crystal & space group & system & theory & remark & result \\
\hline
bixbyite indium oxide & No. 206 & copper substitutional on indium (Cu_{In}), In(S6) site, q = +2, without phonon-carrier scattering, n_def = 1e20 cm⁻³ & r2SCAN + T-matrix and Boltzmann transport & this method missed its lab check on dopants that give free carriers; the defect's scattering is probably a little low; sensitive to a small gap between the defect's levels & mean phonon-defect scattering rate from the force-constant change alone (0.5 THz) 0.059 ns⁻¹; mean phonon-defect scattering rate from the force-constant change alone (1 THz) 0.73 ns⁻¹; mean phonon-defect scattering rate from the force-constant change alone (1.5 THz) 2.8 ns⁻¹; mean phonon-defect scattering rate from the force-constant change alone (2 THz) 7.0 ns⁻¹; mean phonon-defect scattering rate from the force-constant change alone (3 THz) 37 ns⁻¹; mean phonon-defect scattering rate from the force-constant change alone (4 THz) 60 ns⁻¹ \\
wurtzite zinc oxide & No. 186 & magnesium substitutional on zinc (Mg_{Zn}), charge 0, atom: O with 1 Mg at 1.95 Å and 3 Zn at 1.97 to 1.98 Å, 2.0 Å from the defect & HSE06 ΔSCF on r2SCAN geometries & such values missed their lab check & core-level O 1s binding-energy shift (relative to the perfect crystal) -0.07 eV \\
nickel monoaluminide & No. 221 & vacancy-mediated zirconium diffusion, Al-site substitutional–vacancy pair, vacancy also on the Al site & PBEsol on r2SCAN geometries & the same calculation in r2SCAN missed its lab check; an upper bound & activation energy of diffusion at a fixed vacancy concentration 1.67 eV \\
Yb-substituted wurtzite AlN (25% cation-site substitution) & - & zero stress, one Al36Yb12N48 special quasirandom structure (SQS) & r2SCAN+rVV10 & not checked against measurements & lattice constant a 3.267 Å; lattice constant c 5.084 Å \\
diamond cubic silicon & No. 227 & carbon–nitrogen defect pair (C_{Si}–N_{i}), ground-state configuration in each charge state & HSE06 & a charge isn't stable at this strain & transition level above the valence band top at -2% biaxial strain in the (001) plane in the most favourable orientation (0/-1) 1.321 eV; transition level above the valence band top at +2% biaxial strain in the (001) plane in the most favourable orientation (0/-1) 0.896 eV \\
rhodium & No. 225 & N at a vacancy trap site, vacancies in thermal equilibrium, N2 partial pressure of 1 bar, neglecting compound formation & PBEsol on rescaled r2SCAN geometries & not checked against measurements & log10 of the solubility in N atoms per host atom (100 °C) -40.3; log10 of the solubility in N atoms per host atom (400 °C) -24.0; log10 of the solubility in N atoms per host atom (800 °C) -16.3 \\
BaZnSn & P63/mmc & r2SCAN structure & PBEsol + Boltzmann transport with a constant mean free path & the same calculation in r2SCAN missed its lab check; the mean Hall coefficient's sign depends on the scattering that is assumed; so anisotropic that a polycrystal's value can lie far from the mean & ordinary weak-field Hall coefficient at 295 K (negative if electron-like) (field along a) -26.1 ×10⁻¹⁰ m³/C; ordinary weak-field Hall coefficient at 295 K (negative if electron-like) (field along c) 9.27 ×10⁻¹⁰ m³/C; ordinary weak-field Hall coefficient at 295 K (negative if electron-like) (averaged over directions) -14.3 ×10⁻¹⁰ m³/C \\
bare Cu(100) & - & ordered monolayer of the phosphonic acid C12H27O3P (R-PO(OH)2 → RPO3H* + ½ H2, R = dodecyl) & optB88-vdW on rev-vdW-DF2 geometries & this kind of calculation missed its lab check; at one density or more, a proton has passed between the heads, so the equation gives their average form & packing density with the lowest energy per molecule (out of 3.94, 4.51 and 5.26) 4.51 molecules/nm² \\
amorphous InGaZnO4 (cooled at 3 K/ps) & - & H atom (of a hydroxyl; nearest O at 0.997 and 1.70 Å; its O has Ga at 1.88 Å (which has 4 O), In at 2.18 Å (6 O)) at interstitial H (charge +1; as a hydroxyl; nearest metals Ga at 2.3 Å, In at 2.5 Å, In at 2.8 Å, In at 3.1 Å and Zn at 3.2 Å) & r²SCAN & such values missed their lab check, which had only other elements; a learned potential made the glass & quadrupole coupling C_Q of ²H 0.201 MHz; field-gradient asymmetry η 0.10 \\
a-WO3 with 4.1 OH/nm² (W native oxide model) & - & reaction O-H* + RuCp2 → O-Ru(C5H5)* + CpH (RuCp2 = bis(cyclopentadienyl)ruthenium), 1.46 nm² periodic slab model & rev-vdW-DF2//r2SCAN+rVV10 & r2SCAN+rVV10 missed its lab check on barriers; an approximate top, which may be no true saddle; one patch of a glass that a learned potential made & activation barrier (from the adsorbed state) 1.17 eV; transition-state energy (relative to the separated reactants) 0.29 eV \\
clean Si0.75Ge0.25(001)-(2×1) with ain-plane = a_Si (ε = −1.0%) & - & reaction Si2H6(g) → Si2H5* + H* (dissociative adsorption) at the two atoms of one dimer (bare Ge and bare Ge), 2.36 nm² simulation cell & rev-vdW-DF2//r2SCAN+rVV10 & not checked against measurements; one random arrangement of the alloy & adsorption energy before reaction (negative if bound) -0.50 eV; reaction energy (from the separated reactants to the product) -1.54 eV \\
nickel(II) telluride & No. 166 & r2SCAN-optimized geometry & r2SCAN + spin-orbit coupling + Boltzmann transport with a constant mean free path & the same calculation in r2SCAN missed its lab check; without dispersion, so weakly bound layers or chains may lie too far apart & apparent carrier density from the size of the mean Hall coefficient at 295 K 3.34 ×10²² cm⁻³; Hall mobility at 295 K per nm of mean free path 1.59 cm²/(V s) \\
monoclinic HfO2 & P21/c & Ti on Hf's site next to interstitial H, charge 0, spin 1/2, about C1 symmetry, nucleus: Hf with 7 O at 2.06 to 2.25 Å, 3.32 Å from the atom with the most spin & PBEsol on HSE06 geometries & - & net spin on the atom (in its Voronoi cell) 0.011 electrons \\
F at an interstitial site in amorphous In-Zn oxide (In:Zn = 1:1 at. ratio) & - & at a site where it rests at charge -1 as a fluoride ion, with F bonded to Zn at 2.15 Å, In at 2.17 Å, Zn at 2.29 Å, Zn at 2.42 Å, Fermi level at the conduction band minimum, against ½F2 & HISS & a learned potential made the glass; not checked against measurements; one site in one model & formation energy (charge -1) -3.29 eV \\
[Hf(C10H12N2O8)(H2O)2](aq) & - & dodecahedral, singlet, ligand bound by 2 amine N and 4 carboxyl O; ligand, in any protonation state: ethylenediaminetetraacetate & B3LYP-D4/C-PCM with 12 explicit outer waters & - & mean bond length from Hf to the ligand's carboxyl O 2.136 Å; mean bond length from Hf to the ligand's amine N 2.490 Å; mean bond length from Hf to water 2.242 Å; number of hydrogen bonds donated to the outer waters 4; number of hydrogen bonds accepted from the outer waters 6 \\
otherwise H-passivated Ge(001)-2×1 surface & - & reaction GeH4(g) → GeH3* + H* (dissociative adsorption; GeH3 goes to the Ge atom and H to the Sn atom) at the two atoms of one dimer (bare Ge and bare Sn), 2.56 nm² simulation cell & rev-vdW-DF2//r2SCAN+rVV10 & not checked against measurements & adsorption energy before reaction (negative if bound) -0.31 eV; reaction energy (from the separated reactants to the product, at the best site found) -1.18 eV \\
rupture of the silicon–carbon bond of the low-k organosilicate model compound SiF3-CH3 by the HF2⁻ anion in an aqueous medium & - & microsolvated by 6 extra waters, 1 mol/L etchant, associative route & ωB97M-V/C-PCM//B3LYP-D4 & this method missed its lab check & Gibbs energy barrier at 25 °C (largest rise from the reactants or any minimum reached first) 117.2 kJ/mol; log10 of the Eyring rate per bond in s⁻¹ (25 °C, 1 mol/L of etchant) -7.7 \\
an isolated pair of neutral Zn and Lu atoms & - & lowest electronic state found, classical scattering by the repulsive part of the potential, Zn striking Lu at rest, by laboratory energy & scalar-relativistic r2SCAN & not checked against measurements & nuclear stopping cross section (at 137 eV) 234 eV Å²; nuclear stopping cross section (at 412 eV) 447 eV Å²; nuclear stopping cross section (at 1374 eV) 860 eV Å²; nuclear stopping cross section (at 4121 eV) 1450 eV Å² \\
Pb-substituted polar orthorhombic HfO2 with Pb on 3.12% of cation sites and 1.56% of the O sites vacant to compensate it & - & zero stress, single Hf31PbO63 SQS cell, homogeneous polarization switching with polar and spacer layers interchanged & r2SCAN+rVV10 & not checked against measurements; another path to the same state is lower & switching barrier 96.7 meV per formula unit \\
loss of one O atom from adsorbed CH3O to the surface, forming CH3* and O*, on Al-terminated RuAl(100) & - & - & rev-vdW-DF2 & not checked against measurements & reaction energy (each species adsorbed separately) -0.66 eV \\
non-polar orthorhombic (Pbcn) HfO2 with Ti on 37.5% of the cation sites & - & stress-free, one quasi-random Hf20Ti12O64 cell & LDA & not checked against measurements & shortest edge of the pseudocubic cell 4.751 Å; middle edge of the pseudocubic cell 5.026 Å; longest edge of the pseudocubic cell 5.572 Å \\
hafnon (hafnium silicate) & - & missing hafnium atom (v_{Hf}), charge +2, spin 1, about C2 symmetry, nucleus: Si with 4 O at 1.60 to 1.70 Å, 1.7 Å from the atom with the most spin, mean of 2 alike & PBEsol on HSE06 geometries & the state is in doubt & net spin on the atom (in its Voronoi cell) -0.006 electrons \\
GaN(0001) with 75% of the surface Ga atoms terminated by OH and 25% by H2O, after adsorption of 7.6 HF/nm² & - & removal of one surface atom as GaF3(g), in-plane supercell area: 1.05 nm2 & rev-vdW-DF2//r2SCAN+rVV10 & not checked against measurements; a rebuilt layer, which a real surface needn't reach; an upper bound; the polar slab has an unscreened field; the starting surface has a lower form & removal energy (at the easiest site found, with any ligands taken from the surface) 2.86 eV \\
gaseous GaCl2(OtBu) & - & - & PBE0-D3(BJ) & - & shortest Ga-Cl distance (centre to ligand) 2.107 Å; longest Ga-Cl distance (centre to ligand) 2.120 Å; Ga-O distance (centre to ligand) 1.748 Å; intrinsic atomic orbital charge on the central Ga 0.96 e; Bader charge on the central Ga 1.71 e \\